rock-salt CTi, Hf substituting for Ti; r2SCAN (remark: not checked against measurements); diagonal component of the isotropic elastic dipole tensor, P11 = P22 = P33 (positive for lattice expansion) 8.4 eV
θ-CuGa2 (P4/mmm); TASK (remark: not checked against measurements); resistivity–mean free path product for transport along a, constant-λ approximation 9.10 ×10⁻¹⁶ Ω m²; ρ₀λ product along c (constant mean free path approximation) 14.3 ×10⁻¹⁶ Ω m²; (ρ₀λ)_avg, average over transport directions, constant mean free path 10.4 ×10⁻¹⁶ Ω m²
methylated amorphous SiO2 (a model of SiOCH), with 2.8 Si-CH3 and 1.4 OH per nm², bis(ethylcyclopentadienyl)ruthenium adsorbed on a full inhibitor layer of butanoic acid (bound by nPrCOOH + OH* → C4H7O2* + H2O; 0.7 per nm²), 1.45 nm² cell; transition-state theory on r2SCAN+rVV10 (remark: not checked against measurements; one patch of a glass that a learned potential made; the slab may have a lower form; with estimated vibrations); kB T² d ln k_des/dT for molecular desorption at 250 °C 0.58 eV; log10(A_des / s⁻¹) for molecular desorption at 250 °C 18.2; log10 of the molecular desorption rate constant in s⁻¹ at 150 °C 11.3; log10 of the molecular desorption rate constant in s⁻¹ at 250 °C 12.7
polar orthorhombic (space group No. 29) HfO2 co-substituted with Gd (12.5% of cation sites) and Ti (6.25% of cation sites) plus compensating O-site vacancies (3.12% of O sites), zero external stress, single Hf26Gd4Ti2O62 SQS cell, concerted ferroelectric switching via tetragonal geometry; r2SCAN+rVV10 (remark: not checked against measurements; the polar phase is strongly distorted; the tetragonal structure is distorted; the reversed state isn't stable); activation energy to reach the tetragonal phase 41.6 meV per formula unit
Ta(NtBu)(NEt2)3 adsorbed on Mo(110), with half a layer of O in threefold hollows (2×1), non-dissociative adsorption, θ = 0.55 nm⁻²; r2SCAN+rVV10; net QTAIM charge of the adsorbate 0.31 e; change in surface work function due to the adsorbate -1.31 eV
the Σ11 (110) twist grain boundary in bcc Ta; LAK + Landauer transport (remark: the same calculation in r2SCAN missed its lab check); RA 0.668 fΩ m²; R̄ 52.1 %; area-normalized Landauer conductance 0.7797 ×10¹⁵ S/m²
eta2-AlCu, relaxed using the r2SCAN functional, b the shortest axis and a the longest; LAK + Boltzmann transport with a constant mean free path (remark: the same calculation in r2SCAN missed its lab check); 295 K ordinary Hall coeff. (low field, avg. over directions, − for electrons, + for holes) 1.44 ×10⁻¹⁰ m³/C
Ni3InN (Pm-3m), r2SCAN structure; r2SCAN + Boltzmann transport with a constant mean free path (remark: not checked against measurements); transverse ordinary magnetoresistance Δρ/ρ0 (three-axis mean, B × mean free path = 100 T·nm) 0.92 %; transverse ordinary magnetoresistance Δρ/ρ0 (three-axis mean, B × mean free path = 1000 T·nm) 54 %; ordinary (orbital) longitudinal magnetoresistance averaged over three axes at a field–mean-free-path product of 100 T nm 0.40 %; ordinary (orbital) longitudinal magnetoresistance averaged over three axes at a field–mean-free-path product of 1000 T nm 6.6 %
gas-phase WOCl4···AlH(CH3)2 adduct formed prior to ligand exchange to WH(O)Cl3 and Al(CH3)2Cl, multiplicity: singlet; PBE0-D3(BJ)//ωB97X-D3(BJ) (remark: not checked against measurements); H(298 K) − ΣH(free reactants, 298 K) -105.6 kJ/mol
fragmentation of surface-bound MoO2(NH)Br2 into surface-bound MoO2Br2 and NH on the (001) face of beta-Mo2N terminated by molybdenum and nitrogen; rev-vdW-DF2 (remark: this method puts whole depositions too far uphill); ΔrE for separately adsorbed species -1.42 eV
bare (110) face of tungsten, reaction [C2H3O2]* + Mo(NMe2)4 → NMe2* + [C2H3O2]Mo(NMe2)3* (Mo(NMe2)4 = tetrakis(dimethylamido)molybdenum) at a full inhibitor layer of acetic acid (bound by AcOH → C2H3O2* + ½ H2; 7.4 per nm²), lateral cell area 1.48 nm², under 10 Pa of gas; transition-state theory on optB88-vdW//r2SCAN+rVV10 (remark: not checked against measurements; from a constrained structure, not a true saddle; the final products' energy is unknown; with estimated vibrations); base-10 logarithm of the per-site net rate in s⁻¹ at 150 °C, assuming no competing reactions -96.1; base-10 logarithm of the per-site net rate in s⁻¹ at 250 °C, assuming no competing reactions -78.9; base-10 logarithm of the per-site net rate in s⁻¹ at 350 °C, assuming no competing reactions -67.2
gas-phase reaction e + HfOCl2 → HfCl2 + O⁺ + 2e; B2GP-PLYP-D3(BJ)//ωB97X-D3(BJ) (remark: not checked against measurements; spin-contaminated); thermochemical threshold Eth(0 K) 21.00 eV
amorphous InGaZnO4, O atom (neighbours Ga at 1.97 Å (which has 4 O), Zn at 2.03 Å (5 O), In at 2.09 Å (5 O), In at 2.33 Å (4 O); 2.39 Å from the defect) at an O vacancy (charge 0; the missing O was bonded to 1 In, 2 Ga and 1 Zn; nearest metals In at 1.6 Å, Zn at 2.0 Å, Ga at 2.3 Å, Ga at 2.5 Å and Ga at 2.8 Å), 1 eV broadening, energy scale calibrated to ZnO's measured peak; LAK with a full core hole on r2SCAN geometries (remark: such values missed their lab check; a learned potential made the glass); oxygen K-edge XAS onset (0.25 Mb cross-section threshold) 531.59 eV; intensity-weighted mean energy of the O K-edge absorption (528–548 eV) 538.82 eV; energy position of peak 1 of 3 in the O K-edge X-ray absorption near-edge structure 534.1 eV; position of the 2nd of 3 oxygen K-edge absorption peaks 538.3 eV; energy of the 3rd of 3 peaks in the O K-edge XAS spectrum 542.9 eV
w-GaN:Gd with Gd at 25% of cation sites, no applied stress, one SQS realization with cell contents Ga36Gd12N48; PBEsol (remark: the same calculation in r2SCAN+rVV10 missed its lab check); ε∞ (E ⊥ c) 6.64; ε∞,∥ 6.72
monoclinic Al7InN8 (Cm), Mo substituting for Al, ordered alloy, Wyckoff position 4b, coordinated by 4 N at an average distance of 1.90 Å; HSE06; dNN(Mo–N) at q = +3 1.84 Å; Mo dopant offset from the lattice site at q = +3 0.04 Å; dNN(Mo–N) at q = +2 1.89 Å; Mo dopant offset from the lattice site at q = +2 0.08 Å; dNN(Mo–N) at q = +1 1.98 Å; Mo dopant offset from the lattice site at q = +1 0.15 Å
hydrogenated amorphous silicon nitride (SiN:H) with 20% H (modelled as Si44N62H26), reaction Si-N + CH3OH → Si-OCH3 + H-N of one molecule with one Si-N bond, at one 1.79 Å bond picked for a low transition state, with the attacked Si bonded to 1 H and 3 N, and the leaving N to 1 H and 2 Si at angles of 119° and 126° to the bond, at the transition state; r2SCAN+rVV10 (remark: the glass is a bond-switching model); imaginary wavenumber ν̃‡ with the spectator glass atoms fixed 425 1/cm; distance of the departing nitrogen atom from the attacked silicon atom 2.07 Å; distance of the molecule's oxygen atom from the attacked silicon atom 1.84 Å; internuclear distance r from the transferred H to the O of the attacking molecule 1.07 Å; distance between the leaving N and the transferred H 1.51 Å
gas-phase dissociation MoMeF3 → MoMeF2 + F; r2SCAN-D4//ωB97X-D3(BJ) (remark: not checked against measurements); bond dissociation energy at 0 K 5.22 eV
P-for-Si substitution at the (011) twin interface in TiSi2 with the C54 structure, boundary solute density of one atom per 1.13 nm², a, b and c assigned from shortest to longest axis; RPBE (remark: not checked against measurements; the fracture surfaces are metastable); solute-induced change in the work of separation per solute atom in the Rice-Wang model, solute staying where cleavage leaves it (negative = embrittling) -0.50 eV
gas-phase formation of Cu(CH3O) and HI from CuI and CH3OH by protonolysis; PW6B95-D3(BJ)//ωB97X-D3(BJ) (remark: the same calculation in ωB97M-V missed its lab check on transition metals' reaction enthalpies); ΔHr(T = 298 K) 175.7 kJ/mol
(OH + H)/Si0.5Ge0.5(100) (one Si–OH and one Ge–H per dimer, alternate sides of the row), etch step (*Ge)(*GeH)(*Si)Si(OH) + H2O(g) + H2O(g) → (*Ge)(*GeH)Si(OH)2 + *SiH + H2O(g) (H2O breaking the Si-Si back bond, with a second H2O as the proton's relay), initial d(Si–O) = 1.66 Å, d(Si–Si) = 2.36 Å, d(Si–Ge) = 2.40 and 2.47 Å at the reacting Si, 2.36 Å bond cleaved, 1.22 nm² supercell; transition-state theory on r2SCAN+rVV10 (remark: this method missed its lab check on barriers; one random arrangement of the alloy); log10 of the rate constant in s⁻¹ for reaction from the adsorbed state at 25 °C -15.8; log10 of the rate constant in s⁻¹ for reaction from the adsorbed state at 250 °C -4.4; log10 of the rate constant in s⁻¹ for reaction from the adsorbed state at 600 °C 1.7
the gas-phase dissociation ZrCl4(NMe3)⁺ (in loosely held pieces) → ZrCl4⁺ + NMe3; ωB97M-V//ωB97X-D3(BJ) (remark: not checked against measurements); ΔE of dissociation at 0 K 3.88 eV
one In atom on free-standing monolayer 1T-PtSe2 with two Se vacancies, one in each face and as close as they can be; HSE06+rVV10 on r2SCAN+rVV10 geometries (remark: not checked against measurements; may not be converged; a trap on the path costs more to leave; leaving the opening costs more); cross-layer diffusion barrier starting at the landing site 0.59 eV
gaseous Mo(PH3)⁺, sextet, cation of: (phosphine)molybdenum; ωB97X-D3(BJ); r(Mo-P) 2.514 Å
monoclinic HfO4Zr (Pc), Cu substituting for Hf, polar orthorhombic phase, Hf and Zr in alternate (001) planes, charge +2, spin 3/2, about C1 symmetry, nucleus: Zr with 7 O at 2.02 to 2.27 Å, 4.8 Å from the atom with the most spin; r2SCAN on HSE06 geometries (remark: hardly checked against measurements for such a metal; a lower, rearranged state exists; the isotropic part lacks core polarization; in a test radical the isotropic part was over 25% off the all-electron value); axial hyperfine parameter b of ⁹¹Zr (defined by A∥ = a + 2b) -0.14 MHz